Formula  Space group  System  Theory  Remark  Ballistic conductance per cross-sectional area of the bulk crystal for [010] transport at 300 K [×10¹⁵ S/m²]
tetragonal HfAl3  I4/mmm  D0_22 structure  RPBE on rescaled r2SCAN geometries  not checked against measurements  0.510